First-principles data

Within r²SCAN+rVV10, averaged at 300 K, Cs2HfCl6 (Fm-3m) is found to have a direction-averaged hole mass of 2.45 m₀.
Within r²SCAN+D4, averaged at 300 K, LuCuS2 (Pnma) is found to have a direction-averaged hole mass of 1.08 m₀.
Within r²SCAN+rVV10, averaged at 300 K, CsLaGeTe4 (P21) is found to have a direction-averaged hole mass of 0.61 m₀.
Within r²SCAN+D4, averaged at 300 K, BC2N (No. 17) is found to have a direction-averaged hole mass of 0.50 m₀.
Within r²SCAN+rVV10, averaged at 300 K, Li4AgCl5 (I4/mmm) is found to have a direction-averaged hole mass of 0.59 m₀.
Within a calculation of effective masses (r²SCAN on HSE06+D3's structure, without spin-orbit coupling), BaLiSb (No. 62) is found to have a direction-averaged hole mass of 0.51 m₀, a conduction-band density of states effective mass of 0.57 m₀, an electron effective mass in the lightest direction of 0.32 m₀, an electron effective mass in the heaviest direction of 0.98 m₀, a vertical energy gap from the conduction band edge to the next band up of 0.45 eV and a m*_DOS,h of 0.76 m₀.
ThBaBr6 (No. 51) was studied in r²SCAN+rVV10, averaged at 300 K, where its direction-averaged hole mass equals 3.92 m₀.
Within a calculation of effective masses (r²SCAN on HSE06's structure, without spin-orbit coupling), thiogallate-type Hg2GeSe4 is found to have a direction-averaged hole mass of 0.74 m₀, a conduction-band density of states effective mass of 0.11 m₀, an electron effective mass in the lightest direction of 0.11 m₀, an electron effective mass in the heaviest direction of 0.13 m₀, a vertical energy gap from the conduction band edge to the next band up of 1.77 eV and a m*_DOS,h of 1.87 m₀.
Within a calculation of effective masses (r²SCAN on HSE06's structure, without spin-orbit coupling), Ta3Mg2RbO10 (No. 123) is found to have a direction-averaged hole mass of 1.77 m₀, a conduction-band density of states effective mass of 1.66 m₀, an electron effective mass in the lightest direction of 0.39 m₀, a vertical energy gap from the conduction band edge to the next band up of 0.00 eV, a m*_DOS,h of 2.25 m₀ and a smallest principal effective mass of holes of 1.18 m₀.
Sn4LiKTe5 (No. 82) was studied in PBE, averaged at 300 K, where its direction-averaged hole mass equals 0.37 m₀.
Within r²SCAN+rVV10, averaged at 300 K, CaHgBr4 (C2/m) is found to have a direction-averaged hole mass of 2.03 m₀.
Within r²SCAN+rVV10, averaged at 300 K, ordered CuI0.5Cl0.5 (No. 164) is found to have a direction-averaged hole mass of 1.26 m₀.